DFT results

bixbyite In2O3 (Ia-3), Se_O, charge +1, spin 1/2, about C1 symmetry, nucleus: In with 6 O at 2.16 to 2.22 Å, 3.44 Å from the atom with the most spin
functional: HSE06
remark: this charge is never the stable one; the isotropic part lacks core polarization
principal ¹¹⁵In hyperfine value (smallest in size): -53.3 MHz
principal ¹¹⁵In hyperfine value (middle in size): -54.2 MHz
principal ¹¹⁵In hyperfine value (largest in size): -57.4 MHz